At the DFT (r2SCAN) level, RbSr$_{3}$Ge$_{2}$Ta$_{2}$O$_{12}$ [Pn-3m] shows a magnetic moment of 0.05 μB/atom.
At the r²SCAN+rVV10 level, InGa3Te4 [I422] shows a magnetic moment of 0.00 μB/atom.
According to r²SCAN+U, V$_{7}$SiO$_{20}$ [P-1] has a magnetic moment of 0.00 μB/atom.
At the r²SCAN+rVV10 level, InAlI4 [P21/m] shows a magnetic moment of 0.00 μB/atom.
According to rev-vdW-DF2, Hf$_{3}$BiSe [P4/nmm] has a magnetic moment of 0.00 μB/atom.
According to r²SCAN+rVV10, Ba$_{5}$O$_{4}$F$_{2}$ [P-3m1] has a magnetic moment of 0.00 μB/atom.
According to DFT (r2SCAN), Pd$_{5}$Bi$_{2}$ [I-42d] has a magnetic moment of 0.00 μB/atom.
At the r²SCANh level, Sr$_{16}$PdSn$_{7}$O$_{30}$(O$_{2}$) [Pm] shows a magnetic moment of 0.00 μB/atom.
According to DFT (r2SCAN), NbMoNi$_{6}$ [P-6m2] has a magnetic moment of 0.00 μB/atom.
According to DFT (r2SCAN), SnHPO$_{3}$ [P-3] has a magnetic moment of 0.00 μB/atom.
At the DFT (r2SCAN) level, BaSc2Se4 [Pnma] shows a magnetic moment of 0.00 μB/atom.
According to DFT (r2SCAN), Ag3RhF6 [C2/m] has a magnetic moment of 0.00 μB/atom.
At the DFT (r2SCAN) level, LiSbO$_{3}$ [R3c] shows a magnetic moment of 0.00 μB/atom.
According to DFT (r2SCAN), Ni2SnTe3 [P21] has a magnetic moment of 0.00 μB/atom.
At the r²SCAN+rVV10 level, MgZn$_{2}$Te$_{3}$ [I-4m2] shows a magnetic moment of 0.00 μB/atom.
At the r²SCAN+rVV10 level, InNbO3 [R3m] shows a magnetic moment of 0.00 μB/atom.
According to hybrid DFT (HSE06), Mg3ZnO4 [I4/mmm] has a magnetic moment of 0.00 μB/atom.
At the r²SCAN+rVV10 level, Y$_{2}$Bi$_{4}$O$_{8}$Te [I4/mmm] shows a magnetic moment of 0.00 μB/atom.
At the B3LYP level, Ca16Sn15WO48 [R3] (remark: the magnetic order is undecided) shows a magnetic moment of 0.03 μB/atom.
According to r²SCAN+rVV10, Bi$_{6}$Zn$_{2}$Te$_{4}$Se$_{2}$S$_{5}$ [P-3m1] has a magnetic moment of 0.00 μB/atom.
At the DFT (r2SCAN) level, Ca$_{9}$(O$_{2}$)(OH)$_{16}$ [C2/m] shows a magnetic moment of 0.00 μB/atom.
At the DFT (r2SCAN) level, Ni5Pd7 [C2/m] shows a magnetic moment of 0.57 μB/atom.
According to r²SCAN+rVV10, CdIn$_{4}$P$_{4}$S [R3m] has a magnetic moment of 0.00 μB/atom.
At the DFT (r2SCAN) level, TlSc$_{3}$O$_{6}$ [Ia-3] shows a magnetic moment of 0.00 μB/atom.
According to r²SCAN+rVV10, CsGa$_{2}$RuO$_{6}$ [Cmcm] has a magnetic moment of 0.00 μB/atom.
At the DFT (r2SCAN) level, Sr$_{4}$MgTe$_{5}$ [I4] shows a magnetic moment of 0.00 μB/atom.
At the r²SCAN+rVV10 level, Ti2Nb4Cd4Al2C3 [P-3m1] shows a magnetic moment of 0.00 μB/atom.
According to DFT (r2SCAN), Ba$_{5}$Sr$_{12}$ZnFe$_{12}$N$_{24}$ [P1] has a magnetic moment of 0.00 μB/atom.
At the DFT (r2SCAN) level, CeTi$_{4}$C$_{2}$O$_{4}$ [P2/m] (remark: the magnetic order is undecided) shows a magnetic moment of 0.10 μB/atom.
At the DFT (r2SCAN) level, Zr3O [P63/mcm] shows a magnetic moment of 0.00 μB/atom.
At the revTPSS level, Cu$_{2}$RuBr$_{5}$ [Cm] (remark: the magnetic order is undecided) shows a magnetic moment of 0.09 μB/atom.
At the DFT (r2SCAN) level, Zr$_{4}$Tl$_{2}$AlN$_{2}$ [R3m] shows a magnetic moment of 0.00 μB/atom.